a single In adatom at a B step (with a triangular microfacet) of Ag(111) by r2SCAN+rVV10 → shortest distance to an Ag atom at the bottom of the step 2.85 Å, qB at the foot of the step 0.35 e, magnitude of the Hirshfeld-partitioned spin moment at the step foot 0.00 μ_B